Computed values

According to ωB97M-V//ωB97X-D3(BJ), the gas-phase dissociation AlCl2(OSiMe3)⁺ → AlCl2⁺ + OSiMe3 (remark: not checked against measurements) has a fragmentation energy at 0 K of 4.13 eV.

At the ωB97M-V//ωB97X-D3(BJ) level, the gas-phase dissociation Zn(NHtBu)2⁻ → Zn(NHtBu) + NHtBu⁻ (remark: not checked against measurements; the ion is at best metastable) shows a fragmentation energy at 0 K of 2.52 eV.

According to ωB97M-V//ωB97X-D3(BJ), the gas-phase dissociation NiF(dmamp)⁺ → Ni(dmamp)⁺ + F (dmamp: 1-dimethylamino-2-methyl-2-propoxo) (remark: not checked against measurements) has a fragmentation energy at 0 K of 3.27 eV.

According to ωB97M-V//ωB97X-D3(BJ), the gas-phase dissociation Ge(CH2Ph)Cl3⁻ → GeCl3⁻ + CH2Ph (remark: not checked against measurements) has a fragmentation energy at 0 K of 0.39 eV.

According to ωB97M-V//ωB97X-D3(BJ), the gas-phase dissociation SnCl2(py)⁺ → SnCl(py) + Cl⁺ (py: pyridine) (remark: not checked against measurements) has a fragmentation energy at 0 K of 8.92 eV.

At the ωB97M-V//ωB97X-D3(BJ) level, the gas-phase dissociation CHF2OCH3⁺ → CHF2OCH2⁺ + H (parent molecule: difluoromethyl methyl ether) (remark: not checked against measurements) shows a fragmentation energy at 0 K of 0.97 eV.

According to ωB97M-V//ωB97X-D3(BJ), the gas-phase dissociation Cr(acac)3⁻ → Cr(acac)2 + acac⁻ (acac: acetylacetonato) (remark: not checked against measurements; a ground state's spin is unsure) has a fragmentation energy at 0 K of 0.95 eV.

According to ωB97M-V//ωB97X-D3(BJ), the gas-phase dissociation AlCl(NHtBu)⁺ (rearranged) → Al(NHtBu)⁺ + Cl (remark: not checked against measurements) has a fragmentation energy at 0 K of 4.66 eV.

At the ωB97M-V//ωB97X-D3(BJ) level, the CBrI⁺ + I dissociation pathway of isolated CBrI2⁺ (remark: not checked against measurements) shows a fragmentation energy at 0 K of 2.63 eV.

According to ωB97M-V//ωB97X-D3(BJ), the gas-phase formation of H⁻ and CF3CF2CH2O from the loosely held adduct C2F5CH2OH⁻ (parent molecule: 2,2,3,3,3-pentafluoro-1-propanol) (remark: not checked against measurements) has a fragmentation energy at 0 K of 3.92 eV.

According to ωB97M-V//ωB97X-D3(BJ), the gas-phase dissociation SnMe2(iPr)⁻ → SnMe2⁻ + iPr (remark: not checked against measurements) has a fragmentation energy at 0 K of 2.26 eV.

At the ωB97M-V//ωB97X-D3(BJ) level, the gas-phase dissociation SiCl2(NCO)⁻ → SiCl(NCO)⁻ + Cl (remark: not checked against measurements) shows a fragmentation energy at 0 K of 4.65 eV.

At the ωB97M-V//ωB97X-D3(BJ) level, the gas-phase dissociation SnCl3(SMe)⁻ → SnCl3⁻ + SMe (remark: not checked against measurements) shows a fragmentation energy at 0 K of 0.76 eV.

According to ωB97M-V//ωB97X-D3(BJ), the gas-phase dissociation Fe(acac)2⁺ → Fe(acac)⁺ + acac (acac: acetylacetonato) (remark: not checked against measurements) has a fragmentation energy at 0 K of 4.13 eV.

According to ωB97M-V//ωB97X-D3(BJ), the gas-phase dissociation RuMeCl3⁺ → RuMeCl2⁺ + Cl (remark: not checked against measurements; a ground state's spin is unsure) has a fragmentation energy at 0 K of 2.49 eV.

According to ωB97M-V//ωB97X-D3(BJ), the gas-phase dissociation TiCp(NH2)2⁻ → Ti(NH2)2 + Cp⁻ (remark: not checked against measurements) has a fragmentation energy at 0 K of 2.44 eV.